DFT results

DFT-PBEsol predicts that monoclinic Cs2SrPb2Se4 (#12) (-1.5% biaxial strain in the (001) plane) has a lowest zone-centre optic mode frequency (negative when imaginary) of 28.62 cm-1.